Simulation summary

We ran DFT (r2SCAN) on Gd3AuO6 [P-1] and found that its m*_DOS (electrons) is 3.1 m₀, its Nc at 300 K is 1.4e+20 per cm³, its gap to the next-higher conduction band in the same spin channel is 0.28 eV, its effective hole mass is 2.5 m₀, its mdh* is 3.3 m₀ and its VB effective density of states at 300 K is 1.5e+20 per cm³.
We ran DFT (r2SCAN) on margarosanite (Ca2PbSi3O9) and found that its elastic tensor component C11 is 142 GPa, its elastic tensor component C12 is 45.2 GPa, its elastic tensor component C13 is 36.3 GPa, its elastic tensor component C22 is 135 GPa, its elastic tensor component C23 is 30.7 GPa and its elastic tensor component C33 is 147 GPa.
When BiAsO3 [P2_1/c] is calculated with hybrid DFT (HSE06), the computed band gap is 3.59 eV.
When CaPd6Ge4 [P-6m2] is calculated with DFT (r2SCAN), the average atomic basin volume of calcium from Bader analysis is 13.2 Å³, the average atomic basin volume of palladium from Bader analysis is 17.6 Å³ and the average atomic basin volume of germanium from Bader analysis is 15.3 Å³.
When La2Cu4AgAl3 [P-4m2] is calculated with DFT (r2SCAN), the 400–700 nm absorption cross section per volume of a sphere in water in the small-particle limit is 25 μm²/μm³ and the 700–1350 nm absorption cross section per volume of a sphere in water in the small-particle limit is 5.1 μm²/μm³.
We ran DFT (r2SCAN) on Ni4Ag2Si7 [C2/m] and found that its (ρλ)_max (worst transport axis) is 58.3 ×10⁻¹⁶ Ω m².
When NaAlSi3O8 [P-1] is calculated with DFT (r2SCAN), the E_hull is 0.0 meV per atom, the crystal binding energy relative to isolated atoms is 6.20 eV atom⁻¹ and the mass density is 2.63 g/cm³. Measurements on it find a density of 2.62 g/cm³ (analbite, 293 K).
When TiTaCo2 [P4/mmm] is calculated with DFT (r2SCAN), the volume per atom is 13.9 Å3/atom.
When MgZrAuZn [F-43m] is calculated with DFT (r2SCAN), the unscreened intraband plasma energy is 4.90 eV, the lowest plasmon excitation energy is 13.13 eV, the onset of interband transitions is 0.32 eV, the plasmonic FOM (−Re ε/Im ε) at 633 nm is 0.10, the solar absorptance of an opaque sample is 45 % and the T_vis of a 10 nm film is 30 %.
When Lu(OH)Se [P2_1/m] is calculated with DFT (r2SCAN), the me* along b is 0.79 m₀, the electron effective mass along a direction 7° from the reciprocal axis c* is 1.0 m₀ and the me* (7° from [100]) is 1.4 m₀.
When Ba(O2)3 [C2/c] is calculated with hybrid DFT (HSE06), the computed smallest direct gap is 1.30 eV.
When ZnScInTe3 [P2_1/m] is calculated with r2SCAN with spin–orbit coupling, the spin-splitting energy ΔE (VB) is 0.00 meV, the α (VB spin splitting) is 0.00 eV Å, the CB spin splitting is 0.00 meV and the SOC-induced spin-splitting parameter α (conduction band) is 0.00 eV Å.